Ca$_x$Sr$_{1-x}$V$_4$O$_9$ (x = 0.5) in P4/n, tetragonal, substitutionally disordered alloy; r²SCAN+U; volume per atom 12.7 A^3/atom
kesterite-type Cu$_2$MgSnSe$_4$, nitrogen on the selenium site; DD-RSH-CAM; (0/1−) charge transition level above the VBM 1.06 eV; (0/1−) charge transition level below the CBM 0.29 eV
HfSnO4 in Cmmm, Hf vacancy; r²SCAN with HSE06 band edges; (3−/4−) charge transition level above the VBM 2.19 eV; (3−/4−) charge transition level below the CBM 1.92 eV
CaMgSiO$_4$ olivine(100) surface, top layer Ca, then 2 O; r²SCAN; vertical relaxation of surface calcium (negative towards the centre of the slab) -0.34 Å
Ba$_2$LaNbO$_6$ in C2/m, monoclinic, magnesium on the lanthanum site; r²SCAN with HSE06 band edges; unpaired electron count at charge +3 4; unpaired electron count at charge +2 1; unpaired electron count at charge -1 0.00
La3CuSnSe7 in P6_3, small electron polaron; r²SCAN+rVV10 (remark: no self-trapped carrier was found); self-trapping energy 0.00 eV
CuGaTe1.792Se0.208 in I-42d, random alloy; r²SCAN+rVV10; enthalpy of formation -0.34 eV atom⁻¹
BaGeTeO$_6$ in P312, trigonal, interstitial oxygen; r²SCAN with HSE06 band edges; unpaired electron count at charge +2 2; unpaired electron count at charge +1 1; unpaired electron count at charge 0 0.00; unpaired electron count at charge -1 1
HfZrO$_4$ in Pc, monoclinic, aluminum–tungsten complex (Al$_\text{Zr}$–W$_\text{Hf}$), atomically ordered alloy; HSE; E$_{bind}$ (energy released on pairing) for Al$_\text{Zr}^{×}$ + W$_\text{Hf}^{••}$ → (Al$_\text{Zr}$-W$_\text{Hf}$)$^{••}$ 0.39 eV; E$_{bind}$ (energy released on pairing) for Al$_\text{Zr}$′ + W$_\text{Hf}^{••}$ → (Al$_\text{Zr}$-W$_\text{Hf}$)$^{•}$ 0.67 eV; E$_{bind}$ (energy released on pairing) for Al$_\text{Zr}$′ + W$_\text{Hf}^{•}$ → (Al$_\text{Zr}$-W$_\text{Hf}$)$^{×}$ 0.38 eV; E$_{bind}$ (energy released on pairing) for Al$_\text{Zr}$′ + W$_\text{Hf}^{×}$ → (Al$_\text{Zr}$-W$_\text{Hf}$)′ 0.06 eV; E$_{bind}$ (energy released on pairing) for Al$_\text{Zr}$′ + W$_\text{Hf}$′ → (Al$_\text{Zr}$-W$_\text{Hf}$)′′ 0.12 eV; E$_{bind}$ (energy released on pairing) for Al$_\text{Zr}$′ + W$_\text{Hf}$′′ → (Al$_\text{Zr}$-W$_\text{Hf}$)′′′ 0.08 eV
m-HfO$_2$, tungsten–vacancy complex (W$_\text{Hf}$–Vac$_\text{O}$); r²SCAN (remark: some electrons of W_Hf–v_O(-3) may be the host's own); (2−/3−) charge transition level above the VBM 4.15 eV
Mg$_5$Rh$_2$(0001) surface in P6$_3$/mmc, hexagonal, top layer Mg, then 3 Mg and, on the other side, top layer 3 Mg, then Mg$_3$Rh$_4$; r²SCAN; average surface energy 0.96 J/m^2; half the trace of the mean surface stress tensor (tensile positive) 1.8 N/m
Cu$_2$HgGeSe$_2$S$_2$ in C2, monoclinic, sulfur vacancy defect, growth conditions most conducive to defect formation; r²SCAN with HSE06 band edges; E$_{form}$ (E$_F$ at midgap) 0.85 eV
C$_{16}$H$_{12}$CoN$_8$ in P-1, triclinic; r²SCAN+rVV10; E$_{exfol}$ 13.7 meV/Å^2; exfoliation energy 24 meV/atom; monolayer IP 4.86 eV; χ (monolayer) 3.32 eV
Pu2C3-type Y$_2$C$_3$, neutral yttrium vacancy defect, Y-rich limit; r²SCAN; formation energy without structural relaxation 4.27 eV
C$_{14}$H$_{10}$HgN$_6$S$_2$(20-1) surface in C2/c, monoclinic, top layer H (out of CH$_2$), then H (out of CH), half a plane of C, half a plane of C, HN, half a plane of C, half a plane of C, CHNS, C (out of CH), CH (out of CH$_2$), 2 N, CH$_2$, CH, H (out of CHNS) and 2 C, from the bulk band edges; HSE; E$_{vac}$ − E$_{CBM}$ 3.88 eV
4H-SiC in P63mc, Ba on Si's site, site 2a at 0 0 0; r²SCAN with HSE06 band edges; unpaired electron count at charge +1 3; unpaired electron count at charge 0 2; unpaired electron count at charge -1 1; unpaired electron count at charge -2 0.00
Ti5Mn4Au in P4/mmm, neutral Mn vacancy, site 2h at 0.5 0.5 0.29, Mn-rich; r²SCAN; defect formation enthalpy ΔH$_f$ 1.33 eV
Bi$_3$SbO$_7$ in P-1, triclinic, hydrogen in an interstitial position; r²SCAN with HSE06 band edges; (1+/1−) charge transition level above the VBM 2.79 eV; (1+/1−) charge transition level below the CBM 0.74 eV
MgZn$_3$S$_4$ in P-43m, cubic, zinc vacancy defect, growth conditions most conducive to defect formation; r²SCAN with HSE06 band edges (remark: further charges may be stable); E$_{form}$ (E$_F$ at midgap) 1.56 eV
La$_2$IrPd$_3$Ga$_4$(001) surface in P-4m2, tetragonal, top layer Ga, then IrPd; r²SCAN; workfunction 4.60 eV
bixbyite In$_2$O$_3$, fluorine–vacancy complex (F$_\text{O}$–Vac$_\text{O}$); HSE; μ$_{spin}$(q = +3) 0 Bohr magnetons; μ$_{spin}$(q = +2) 1 Bohr magnetons; μ$_{spin}$(q = +1) 0 Bohr magnetons
HfTi$_3$O$_8$ in P-1, triclinic, aluminum on the hafnium site; r²SCAN with HSE06 band edges; FWHM at 300 K of the luminescence from electron capture by a centre of charge 0 0.59 eV
Si-I, silver at a substitutional site; HSE; μ$_{spin}$(q = 0) 3 Bohr magnetons; μ$_{spin}$(q = -2) 1 Bohr magnetons
ZnGaAlO4 in Imma, Zn vacancy; DD-RSH-CAM; (1−/2−) charge transition level above the VBM 3.00 eV; (1−/2−) charge transition level below the CBM 3.78 eV
wurtz-stannite Cu$_2$CdSiSe$_4$, copper vacancy defect; HSE; (0/1−) charge transition level above the VBM 0.07 eV; (0/1−) charge transition level below the CBM 1.50 eV
BaSiF$_6$(01-12) surface in R-3m, rhombohedral, top layer half a plane of F, then 2 F and BaSi, from the bulk band edges; r²SCAN; E$_{vac}$ − E$_{VBM}$ 9.14 eV
melilite-type Sr$_2$CoGe$_2$O$_7$(110) surface, top layer Sr, then 2 O, from the bulk band edges; r²SCAN+U; E$_{vac}$ − E$_{CBM}$ 1.82 eV
Ti2ZnB2(001) slab in Cmmm, top layer ZnB2, then 2 Ti; r²SCAN; workfunction 4.16 eV
ZrSnS3 in Pnma, Nb on Zr's site, in the growth that favours it most; r²SCAN+rVV10 with HSE06 band edges; defect formation energy at the valence band maximum (q = +1) 0.01 eV; defect formation energy at the valence band maximum (q = 0) 0.89 eV; defect formation energy at the valence band maximum (q = -1) 2.09 eV; defect formation energy at the valence band maximum (q = -2) 3.50 eV; defect formation energy at the valence band maximum (q = -3) 5.45 eV
CdZn$_4$O$_5$(1110) surface in I-4m2, tetragonal, top layer CdZn$_4$O$_5$, then CdZn$_4$O$_5$, from the bulk band edges; HSE; E$_{vac}$ − E$_{VBM}$ 6.73 eV
CsAs$_2$Se$_3$ in Pnma, orthorhombic, fluorine on the selenium site, 8d site (0.12, 0.51, 0.34); HSE; (1+/0) charge transition level above the VBM 1.54 eV; (1+/0) charge transition level below the CBM 0.54 eV; (0/1−) charge transition level above the VBM 1.68 eV; (0/1−) charge transition level below the CBM 0.40 eV
LuYO$_2$(O$_2$) in Cm, monoclinic, nitrogen on the oxygen site, on the 2a site, fractional coordinates 0.59, 0, 0.78; r²SCAN with HSE06 band edges (remark: further charges may be stable); unpaired electron count at charge +3 0.00; unpaired electron count at charge +1 2; unpaired electron count at charge 0 1; unpaired electron count at charge -1 0.00